| crystal | system | theory | remark | ΔE_B(O 1s, initial state) with respect to the pristine-film O average [eV] | ΔE_B(O 1s, initial state) with respect to the same site in the defect-free cell [eV] |
|---|---|---|---|---|---|
| amorphous InGaZnO4 | O atom (bonded to 1 In and 2 Ga; 3.32 Å from the defect) at an O vacancy holding two H (charge +2; as one H on metal and a hydroxyl; the missing O was bonded to 2 In and 1 Zn; nearest metals In at 2.0 Å, In at 2.3 Å, Zn at 2.7 Å, Ga at 3.4 Å and Ga at 3.6 Å) | DFT-r2SCAN | not checked against measurements; a learned potential made the glass; the structure isn't a minimum in HSE06; without the cell's charged background, about 0.2 eV higher per unit of positive charge; with the core hole its sign may differ | 0.09 | -0.04 |